First-principles data

Calculations on Al₂CoCu (P4/mmm) with PET-OMat-S (machine-learned potential) yield an E_f of -0.41 eV/atom.
With PBE, we obtain for SrPbHfTiO₆ (Pmm2) (-2.4% uniaxial strain along [100]) (remark: doubtful) an effective mass of electrons of 0.86 m₀.
With LDA, we obtain for ZrWN₂ (R-3m) a DOS within ~0.2 eV of E_F of 0.454 states/eV per atom and an average v_F of 6.192 10⁵ m/s.
With PBE, we obtain for WHfSi2 (Pmc21) a crystal density of 11.06 g/cm^3, a mean nearest-neighbor separation of 2.546 Å, a cell parameter a of 4.044 Å, a b-axis lattice constant of 4.964 Å, a lattice parameter c of 6.262 Å and an average Hf-site bond length (7 nearest neighbors) of 2.674 Å.
With PBE, we obtain for In₂Pb (Fd-3m) a crystal density of 8.250 g/cm^3, a mean nearest-neighbor separation of 3.325 Å, a cell parameter a of 8.893 Å and an average In-site bond length (6 nearest neighbors) of 3.144 Å.
Calculations on Y₂HfTiO₇ (Cm) (+0.5% biaxial strain in the (100) plane) with PBE yield an orientationally averaged effective hole mass (harmonic average) of 1.534 m₀.
With PBE, we obtain for YCo3AlSi (P6/mmm) a DOS within ~0.4 eV of E_F of 0.779 states/eV per atom and an E − E(P63/mmc ordering) of -18.50 meV/atom.
Calculations on ZrTiS₂Se₂ (P3m1) (-3% biaxial strain in the (0001) plane, other dimensions held) with optB88-vdW yield an energy relative to the unstrained structure of 17.87 meV/atom and an average in-plane stress (tensile positive) of -4.377 GPa.